- cubic Laves phase CaNi$_{2}$, +2.4% biaxial strain in the (001) plane: DFT (LDA) DOS within ~0.2 eV of E$_{F}$ 0.936 states/eV per atom, strain-induced change in total energy 7.742 meV/atom, average in-plane stress (tensile positive) 3.534 GPa
- silver (Ag) [Fm-3m, No. 225]: DFT-PBE (remark: doubtful) DOS within ~0.2 eV of E$_{F}$ 0.262 states/eV per atom
- BrKNi$_{2}$P [I4mm, No. 107], at 2 GPa: DFT-PBE DOS within ~0.2 eV of E$_{F}$ 0.692 states/eV per atom
- SrRu2As2 [I4/mmm], -3% uniaxial strain along [100]: DFT (LDA) DOS within ~0.2 eV of E$_{F}$ 0.373 states/eV per atom, strain-induced change in total energy 8.095 meV/atom, axial stress under uniaxial loading (tensile positive) -3.931 GPa
- Cu$_{3}$NiRu [I4mm, No. 107], -2.4% biaxial strain in the (110) plane: DFT-PBEsol DOS within ~0.2 eV of E$_{F}$ 1.001 states/eV per atom, strain-induced change in total energy 10.44 meV/atom, average in-plane stress (tensile positive) -6.126 GPa
- IrMo$_{4}$Pt$_{3}$ [Pmm2, No. 25], -2.25% biaxial strain in the (001) plane, other dimensions held: DFT (LDA) DOS within ~0.2 eV of E$_{F}$ 0.541 states/eV per atom, average in-plane stress (tensile positive) -20.55 GPa
- NbRu2Al [P4/mmm]: DFT-r2SCAN DOS within ~0.2 eV of E$_{F}$ 0.281 states/eV per atom, average v$_{F}$ 4.672 10⁵ m/s
- tetragonal rutile vanadium dioxide, +0.75% biaxial strain in the (110) plane: DFT-PBEsol DOS within ~0.2 eV of E$_{F}$ 0.512 states/eV per atom, degree of spin polarisation around E$_{F}$ 88.30 %, max. atomic spin moment m$_{s}$ 1.038 μ_B, strain-induced change in total energy 1.822 meV/atom, average in-plane stress (tensile positive) 4.477 GPa
- manganese telluride (MnTe) [F-43m, No. 216], at 3 GPa: DFT-PBE (remark: doubtful) DOS within ~0.2 eV of E$_{F}$ 0.471 states/eV per atom
- cubic lanthanum cobaltite [Pm-3m, No. 221]: rSCAN DOS within ~0.2 eV of E$_{F}$ 0.833 states/eV per atom, degree of spin polarisation around E$_{F}$ -80.80 %
- InSb [Pmmn], -0.75% uniaxial strain along [100]: DFT-PBE DOS within ~0.2 eV of E$_{F}$ 0.424 states/eV per atom, average v$_{F}$ 10.18 10⁵ m/s
- Cr$_{2}$NbSi$_{6}$ [C222, No. 21], -1% biaxial strain in the (001) plane: TPSS DOS within ~0.2 eV of E$_{F}$ 0.457 states/eV per atom
- Hf$_{2}$S$_{3}$Se$_{3}$V [P3m1, No. 156]: PBE+D3(BJ) (remark: doubtful) DOS within ~0.2 eV of E$_{F}$ 0.217 states/eV per atom, degree of spin polarisation around E$_{F}$ 67.28 %, max. atomic spin moment m$_{s}$ 1.149 μ_B
- CaCdPtSn [Amm2, No. 38], +1.5% biaxial strain in the (010) plane: DFT-PBE DOS within ~0.2 eV of E$_{F}$ 0.355 states/eV per atom
- ZrReSe4 [P-6m2], +0.8% uniaxial strain along [11-20]: rev-vdW-DF2 DOS within ~0.2 eV of E$_{F}$ 0.614 states/eV per atom
- CuMg$_{6}$Sn [Amm2, No. 38], +1% biaxial strain in the (001) plane: DFT-PBE DOS within ~0.2 eV of E$_{F}$ 0.403 states/eV per atom, average in-plane stress (tensile positive) 0.665 GPa
- Li3Zn [Fm-3m]: PW91 DOS within ~0.2 eV of E$_{F}$ 0.464 states/eV per atom, average v$_{F}$ 7.350 10⁵ m/s, shear modulus (VRH average) 9.08 GPa, E$_{VRH}$ 24.21 GPa, second-order elastic constant C$_{11}$ 27.10 GPa, second-order elastic constant C$_{12}$ 22.86 GPa
- CdCoO$_{3}$ [P4/mmm, No. 123], at 8 GPa: DFT-PBEsol DOS within ~0.2 eV of E$_{F}$ 0.632 states/eV per atom, degree of spin polarisation around E$_{F}$ -75.02 %, max. atomic spin moment m$_{s}$ 1.632 μ_B
- ε-Au$_{3}$In: LAK DOS within ~0.2 eV of E$_{F}$ 0.286 states/eV per atom
- AlCs$_{2}$CuI$_{6}$ [Fm-3m, No. 225]: DFT (LDA) (remark: doubtful) DOS within ~0.2 eV of E$_{F}$ 0.151 states/eV per atom
- LiNbF3 [P63/mmc]: DFT-r2SCAN DOS within ~0.2 eV of E$_{F}$ 1.287 states/eV per atom
- GaSbTe$_{3}$ [R3m, No. 160]: DFT (LDA) DOS within ~0.2 eV of E$_{F}$ 0.347 states/eV per atom, second-order elastic constant C$_{11}$ 67.69 GPa, second-order elastic constant C$_{12}$ 38.79 GPa, second-order elastic constant C$_{13}$ 29.46 GPa, second-order elastic constant C$_{33}$ 44.89 GPa, second-order elastic constant C$_{44}$ -1.12 GPa
- AlAs$_{2}$B [C2/m, No. 12]: rev-vdW-DF2 DOS within ~0.2 eV of E$_{F}$ 0.106 states/eV per atom
- modderite (cobalt arsenide), +3% biaxial strain in the (001) plane, other dimensions held: PW91 DOS within ~0.2 eV of E$_{F}$ 0.606 states/eV per atom, degree of spin polarisation around E$_{F}$ 16.33 %, max. atomic spin moment m$_{s}$ 0.279 μ_B